Computed values

| formula | case | functional | remark | result |
|---|---|---|---|---|
| rutile TiO2 with 1 Al for Ti and 1 interstitial H in 8 formula units | lowest arrangement found, (001) film at -2% biaxial strain, space group P1, the ideal rutile cell's axes a ≤ b, single domain at 0 K and fixed strain | r2SCAN+rVV10 with PBEsol's Born charges and ε∞ | this method missed its lab check; undoped rutile TiO2 comes out much too soft | orientationally averaged static dielectric constant 98.1; zero-frequency dielectric constant for E ⊥ film plane 105; ε_s along a 84.1; ε_b(0) 105; static dielectric tensor component ε_cc 105 |
| polar orthorhombic (Pca21) ZrO2 with Ce on 12.5% of the cation sites | (001) film at +2% biaxial strain, one quasi-random Zr28Ce4O64 cell | DFT-LDA | not checked against measurements | mean static dielectric constant at fixed strain 29.8; through-thickness static dielectric constant at fixed strain 32.0; mean electronic dielectric constant 5.82; static dielectric constant along the long a axis at fixed strain 24.9; ε_b at fixed strain (static) 32.4; static dielectric tensor component ε_33 at fixed strain, with 3 along the polar axis c 32.0 |
| charge-compensated Cd-doped tetragonal ZrO2 (P42/nmc) with Cd on 3.12% of cation sites and vacancies on 1.56% of O sites | stress-free, one quasi-random Zr31CdO63 cell | r2SCAN+rVV10 | this method missed its lab check | mean static dielectric constant at fixed strain 46.6; lowest principal clamped static permittivity ε^S 19.4; second-largest principal static permittivity at constant strain 58.8; largest principal static ε_r at constant strain 61.8 |
| monoclinic P21/c ZrO2 doped with 6.25% Ge on the cation sites | stress-free, one quasi-random Zr30Ge2O64 cell | DFT (PBEsol) | - | mean static dielectric constant at fixed strain 20.5; lowest principal clamped static permittivity ε^S 17.3; second-largest principal static permittivity at constant strain 21.1; largest principal static ε_r at constant strain 23.2 |
| polar orthorhombic ZrO2 (space group 29) with cation-site Mg at 3.12% and compensating O vacancies on 1.56% of the O sublattice | (111) film at -1% biaxial strain, one quasi-random Zr31MgO63 cell | DFT (PBEsol) | not checked against measurements | mean static dielectric constant at fixed strain 25.6; through-thickness static dielectric constant at fixed strain 26.6; mean electronic dielectric constant 5.43; static dielectric constant along the long a axis at fixed strain 21.8; ε_b at fixed strain (static) 27.2; static dielectric tensor component ε_33 at fixed strain, with 3 along the polar axis c 27.7 |
| monoclinic (P21/c) Hf0.5Zr0.5O2 with Sr on 3.12% of the cation sites and compensating vacancies on 1.56% of the O sites | clamped to the polar phase's (001) plane at +2% biaxial strain, in its own lowest orientation, one quasi-random Zr16Hf15SrO63 cell | DFT (PBEsol) | not checked against measurements | mean static dielectric constant at fixed strain 19.5; strain-clamped static permittivity along the film normal, with both the long axis and the twofold axis in the plane of the film 22.0; mean electronic dielectric constant 5.05; lowest principal clamped static permittivity ε^S 16.5; second-largest principal static permittivity at constant strain 19.9; largest principal static ε_r at constant strain 22.0 |
| cation-codoped polar orthorhombic HfO2 containing Al (6.25% of cation sites) and Nb (6.25% of cation sites) | stress-free, one quasi-random Hf28Al2Nb2O64 cell | DFT (r2SCAN) | - | mean static dielectric constant at fixed strain 23.3; static dielectric constant along the long a axis at fixed strain 19.4; ε_b at fixed strain (static) 25.6; static dielectric tensor component ε_33 at fixed strain, with 3 along the polar axis c 24.9 |
| t-phase ZrO2 (space group P42/nmc) with 6.25 cation% Y and 6.25 cation% Ta | stress-free, one quasi-random Zr28Y2Ta2O64 cell | DFT (PBEsol) | the same calculation in r2SCAN+rVV10 missed its lab check | mean static dielectric constant at fixed strain 52.2; lowest principal clamped static permittivity ε^S 22.3; second-largest principal static permittivity at constant strain 57.9; largest principal static ε_r at constant strain 76.3 |
| polar orthorhombic (Pca21) Hf0.5Zr0.5O2 with Ga on 6.25% of the cation sites and compensating vacancies on 1.56% of the O sites | (001) film at +2% biaxial strain, one quasi-random Hf15Zr15Ga2O63 cell | r2SCAN+rVV10 | not checked against measurements | mean static dielectric constant at fixed strain 26.6; through-thickness static dielectric constant at fixed strain 29.1; mean electronic dielectric constant 4.81; static dielectric constant along the long a axis at fixed strain 20.9; ε_b at fixed strain (static) 29.9; static dielectric tensor component ε_33 at fixed strain, with 3 along the polar axis c 29.1 |
| Sc-doped monoclinic Hf0.25Zr0.75O2 (P21/c) with Sc on 6.25% of cation sites and charge-compensating vacancies on 1.56% of O sites | stress-free, one quasi-random Zr23Hf7Sc2O63 cell | r2SCAN+rVV10 | - | mean static dielectric constant at fixed strain 18.8; lowest principal clamped static permittivity ε^S 15.7; second-largest principal static permittivity at constant strain 19.7; largest principal static ε_r at constant strain 21.1 |
| polar orthorhombic Hf0.5Zr0.5O2 (space group 29) with cation-site Mg at 6.25% and compensating O vacancies on 3.12% of the O sublattice | (111) film at 0% biaxial strain, one quasi-random Hf15Zr15Mg2O62 cell | r2SCAN+rVV10 | not checked against measurements | mean static dielectric constant at fixed strain 23.1; through-thickness static dielectric constant at fixed strain 23.7; mean electronic dielectric constant 4.75; static dielectric constant along the long a axis at fixed strain 19.6; ε_b at fixed strain (static) 23.7; static dielectric tensor component ε_33 at fixed strain, with 3 along the polar axis c 25.8 |
| tetragonal (P42/nmc) ZrO2 doped with 6.25 at.% Ge (cation basis) | clamped to the polar phase's (001) plane at +2% biaxial strain, in its own lowest orientation, one quasi-random Zr30Ge2O64 cell | DFT (r2SCAN) | the same calculation in r2SCAN+rVV10 missed its lab check; the tetragonal cell is distorted, and is tetragonal only on average | mean static dielectric constant at fixed strain 22.3; zero-frequency out-of-plane permittivity, strain-clamped, with in-plane fourfold axis 25.6; lowest principal clamped static permittivity ε^S 17.1; second-largest principal static permittivity at constant strain 24.2; largest principal static ε_r at constant strain 25.7 |